Calculated properties

Calculations on the reaction Si-OH + H2O → Si-OH + H2O of one molecule with one Si-OH bond in SiO2 glass with six Si atoms per OH group (represented by Si36O75H6) (at one 1.62 Å bond selected for low product energy, attacked Si coordinated by 4 O, leaving O by 1 H and 1 Si, Si–O–H angle 116°) with r2SCAN on r2SCAN+rVV10 geometries (remark: the same calculation in r2SCAN+rVV10 missed its lab check on reaction energies; the glass is a bond-switching model; an exchange, so it measures only a rearrangement of the glass) yield an E(reacted glass) + E(gas-phase by-product) − E(pristine glass) − E(gas-phase reactant) of -0.06 eV. With ωB97M-V//ωB97X-D3(BJ), we obtain for dissociative electron ionisation of an isolated ReBr3 molecule into ReBr2⁺, atomic bromine and 2 outgoing electrons (remark: not checked against measurements) a thermochemical threshold at 0 K of 11.39 eV. Calculations on a surface Ru atom (bonded to 9 Ru, and to Hf of the adsorbate; level with the adsorbate-free surface's top heavy atom; one of 2 alike) beside reacted HfCp2Cl2 (split into C10H10ClHf (on Ru) and Cl (on Ru)) on bare Ru(0001) (coverage 0.99 per nm²) with RPBE ΔSCF on r2SCAN+rVV10 geometries (remark: its lab check passed, but had no case like this; other products may be lower) yield a Ru 3d5/2 core-level binding energy (CLBE, Fermi-level reference, aligned to one measured peak) of 279.54 eV and a Ru 3d5/2 CLS relative to the substrate component of -0.46 eV. Calculations on the reaction AsH3(g) → AsH2* + H* (dissociative adsorption) at the two atoms of one dimer (bare Ge and bare Ge) on clean 2×1 surface of pseudomorphic Si0.5Ge0.5(001) with the Si in-plane lattice parameter (in-plane strain −2.0%) (lateral cell area of 2.36 nm²) with r2SCAN+rVV10 (remark: one random arrangement of the alloy) yield a transition-state interatomic distance of the As–Ge bond made in the reaction of 2.47 Å, a transition-state interatomic distance of the H–Ge bond made in the reaction of 2.00 Å, a TS bond length of the As–H bond that is cleaved of 1.70 Å and a lower bound on the imaginary frequency of the transition state of 862 cm⁻¹.